{"formula": "Hf3As2", "sg": "Pnma, orthorhombic", "xc": "r2SCAN", "ratio of the second-largest to the largest principal plasma energy": 0.81, "solar absorptivity of a planar surface [%]": 48, "light transmittance τv of a layer of thickness 200 nm under daylight illumination [%]": 0.00, "LSPR quality factor −ε′/ε″ (λ = 555 nm)": 0.00, "reflectivity at 555 nm [%]": 48, "difference in %R between polarizations (λ = 555 nm) [points]": 9}
{"formula": "TlLaSe2", "sg": "R-3m, rhombohedral", "xc": "r2SCAN+rVV10", "modulus of elasticity in shear [GPa]": 21, "modulus of elasticity in tension [GPa]": 55}